{"formula": "trigonal ordered Si₀.₅Ge₀.₅", "sg": "P3m1, trigonal", "case": "neutral vacancy on the silicon sublattice, 36-atom cell", "xc": "HSE06 hybrid DFT", "cell spin magnetic moment [Bohr magnetons]": 0.000, "maximum spin magnetic moment on a single atom [Bohr magnetons]": 0.000}
{"formula": "trigonal WSSe", "sg": "P-3m1, trigonal", "case": "two-dimensional crystal, 1 layer", "xc": "DFT-LDA", "remark": "doubtful", "VBM depth below vacuum [eV]": 5.2}
{"formula": "InGa2As3", "sg": "P3m1", "case": "(11-20) surface, 6.3 Å film", "xc": "DFT (PBE)", "conduction band minimum below the vacuum level [eV]": 4.5}
{"formula": "tetragonal silver indium diselenide (100)", "sg": "P4/nmm, tetragonal", "case": "3.9 Å film", "xc": "r2SCAN meta-GGA", "γ_surf [J m-2]": 0.1}
{"formula": "Al₄TeSeSO", "case": "two-dimensional crystal", "xc": "r2SCAN meta-GGA", "highest Gamma-point phonon wavenumber of the calculated cell [cm^-1]": 585.7, "mixing enthalpy ΔH_mix with respect to Al₄TeSeS₂ and Al₄TeSeO₂ in the same 2D structure [meV/atom]": 29.79}
{"formula": "monoclinic ordered Sn₀.₁₂₅Ge₀.₁₂₅Si₀.₇₅O₂", "sg": "C2/m, monoclinic", "xc": "DFT (PBEsol)", "volume per atom [Å^3/atom]": 9}
{"formula": "monoclinic ordered Mo₀.₂₅W₀.₇₅Te₂", "sg": "Pm, monoclinic", "xc": "PBE+D3(BJ)", "a [angstrom]": 6.285, "lattice constant b [angstrom]": 3.489, "c-axis lattice parameter [angstrom]": 13.47, "β (conventional cell) [degrees]": 93.56}
{"formula": "hexagonal ordered Ta₀.₅Nb₀.₅C (11-20)", "sg": "P-6m2, hexagonal", "case": "6.0 Å film", "xc": "DFT-LDA", "⟨dNN⟩ [angstrom]": 2.088, "slab thickness between the outermost nuclei [angstrom]": 4.387, "min. internuclear distance [angstrom]": 2.020}